| Compound | Theory | Shortest Al–Ni bond length between adsorbate and surface [Å] | Shortest bond between an Al atom of the adsorbate and an Al atom of the surface [Å] | Shortest Cl–Al bond length between adsorbate and surface [Å] | Intramolecular Al–C bond length of the adsorbed species [Å] | Intramolecular C–H bond length of the adsorbed species [Å] | Intramolecular Al–Cl bond length of the adsorbed species [Å] |
|---|---|---|---|---|---|---|---|
| Al(CH3)Cl2 adsorbed on Al/Ni-terminated NiAl(110) | rev-vdW-DF2 | 2.37 | 3.13 | 2.45 | 1.95 | 1.10 | 2.31 |